First-principles data

Task: estimate the RPBE result for Zn diffusion along the Σ13 (320)[001] symmetric tilt grain boundary in fcc Cu (remark: the same calculation in r2SCAN missed its lab check; may depend on the cell's width).
Answer: Em^[2-30] (Zn interstitial/interstitialcy) 1.24 eV